formula & symmetry & system & theory & result \\
\hline
MnFeB$_2$ (010) surface & Amm2, no. 38 & 8.7 Å thin film & HSE06 & near-Fermi-level density of states (DOS, window half-width ≈ 0.2 eV) 0.277 states/eV per atom; degree of spin polarisation around E$_F$ 8.98 %; largest single-site spin moment (m$_{max}$) 3.694 μ_B \\
TiMo$_8$ (100) surface & C2/m, no. 12 & 12.0 Å thin film & PET-OMat-S (machine-learned potential) & surface energy σ 3.04 J/m² \\
BaMg2Au & R3m & - & r2SCAN+D3(BJ)-ATM & near-Fermi-level density of states (DOS, window half-width ≈ 0.4 eV) 0.680 states/eV per atom \\
GeI$_2$ & P6$_3$mc, no. 186 & isolated sheet, 2 layers thick & rev-vdW-DF2 & E$_{vac}$ − E$_{VBM}$ 5.84 eV \\